r2SCAN+rVV10 predicts that a single Mg adatom at a B step (with a triangular microfacet) of Ag(111) has a first-neighbour Ag distance at the step foot of 2.73 angstrom, a QTAIM charge at the foot of the step of 1.23 e and an unsigned Hirshfeld atomic spin moment at the foot of the step of 0.00 μ_B.